Computed values

Formula; Symmetry; System; Functional; Result
strontium manganese chloride SrMnCl4; I41/a, no. 88; -; r2SCANh; "band gap calculated with the r2SCANh hybrid functional 5.53 eV; difference between the direct and fundamental band gaps (r2SCANh) 0.02 eV"
rubidium actinium selenide Rb2AcSe2; R-3m, no. 166; (0001) surface plane; r2SCAN+rVV10; electron work function 2.78 eV
lithium chromium molybdenum oxide Li4Cr3MoO8; R-3m, no. 166; -; HSE06; magnetic moment 0.38 μB/atom
rubidium auride; Pm-3m, no. 221; -; r2SCAN; ΔE vs. competing phases 24 meV atom⁻¹